Calculated properties

Q: What does r2SCAN shifted to the HSE06 gap give for YPdScSe3 (#63)?
A: The refractive index at 589 nm (along a) is 4.01, the refractive index at 589 nm (along b) is 4.41 and the refractive index at 589 nm (along c) is 4.67.

Q: What does HSE give for MgAl2O4 (#156)?
A: The calculated least direct gap is 6.49 eV and the calculated band gap with spin-orbit coupling is 6.48 eV.

Q: What does r²SCAN give for MgAuAl (P-62m)?
A: The nearest neighbours (Au–Al) is 2.60 Å and the nearest neighbours (Mg–Au) is 2.80 Å.

Q: What does r²SCAN give for Li2MnAlS4 (#10)?
A: The calculated band gap is 0.09 eV.